| compound | symmetry | theory | E_f [eV per atom] |
|---|---|---|---|
| Rb2CaHgF6 | P-3m1 | r²SCAN | -2.91 |
| trigonal Al3SbTe2 | P3m1, No. 156 | r2SCAN+rVV10 | -0.34 |